First-principles data

orthorhombic NiGe (Pnma) by GGA-PBE => N(E) within ~0.2 eV of E_F 0.274 states/eV per atom
TaV4Mo (F-43m, no. 216) by r²SCAN (remark: doubtful) => N(E) within ~0.2 eV of E_F 0.360 states/eV per atom
HfC (Fm-3m, no. 225), using the NbC cell parameters by SCAN => N(E) within ~0.2 eV of E_F 0.124 states/eV per atom
WIrO4 (Cmmm, no. 65), -1.6% uniaxial deformation along [010] by optB88-vdW => N(E) within ~0.2 eV of E_F 0.307 states/eV per atom, strain energy E_s 3.663 meV per atom, uniaxial tensile stress (negative in compression) -6.113 GPa